Li vacancy in LiZn(CO3)(OH) (space group Pmn21) was studied in DD-RSH-CAM (remark: further charges may be stable), where its (1-/1+) transition level above the valence band equals 2.77 eV and its (1-/1+) transition level below the conduction band equals 6.26 eV.
Within r2SCAN, the (210) surface of rock-salt BaO (space group Fm-3m) (ending in half a plane of BaO over BaO) is found to have a specific surface energy of 0.64 J m⁻².
A statistically disordered mixed crystal of Sn0.619Zr0.381O2 (space group P42/mnm) was studied in HSE06, where its computed electronic band gap equals 3.95 eV.
The (Ni_Pd + Pd_Ni) defect complex in PdNiF6 (space group R-3) (charge: 0) was studied in r²SCAN+U, where its formation energy of a close antisite pair equals 1.82 eV.
a (010)-oriented GaIrCa4 surface (space group C2/c) (2 Ca termination above Ga) was studied in r2SCAN, where its change in distance of the outermost Ca atoms from the slab midplane on relaxation equals -0.05 Å.
Within r²SCAN+rVV10 with HSE06 band edges, SnZnCuAgTe4 (space group I-4) (remark: only lower bounds) is found to have a p-type Fermi-level pinning energy relative to the valence band maximum of -0.13 eV and an n-type doping limit below the CBM of 0.15 eV.
Within r2SCAN, a (0001)-oriented V2SnO6 surface (space group P-31m) (a half-occupied layer of Sn termination above 3 O) is found to have a change in distance of the outermost Sn atoms from the slab midplane on relaxation of -0.08 Å.
Antisite germanium on the magnesium sublattice in MgCaGe2O6 (space group C2/c) (growth conditions most conducive to defect formation) was studied in r²SCAN with HSE06 band edges (remark: further charges may be stable), where its midgap formation energy equals -0.25 eV.
a (001)-oriented SnNi3 surface (space group Pmmn) (Sn termination above Ni) was studied in r2SCAN, where its change in distance of the outermost Sn atoms from the slab midplane on relaxation equals 0.05 Å.
a (101)-oriented FeZnAg2F7 weberite surface (2 F termination above 2 F and AgZn2Fe, from the bulk band edges) was studied in HSE06, where its VBM depth below vacuum equals 7.68 eV.
Within RPA+ on HSE06's orbitals, migration of the hydrogen interstitial in orthorhombic YF3 (charge state -1) (remark: this method missed its lab check) is found to have a ΔE_m for three-dimensional migration of 0.43 eV.
Within r2SCAN, a (111)-oriented Ti2Sc2O7 surface (space group C2/m) (O termination above O and Sc, from the bulk band edges) is found to have a VBM depth below vacuum of 7.08 eV.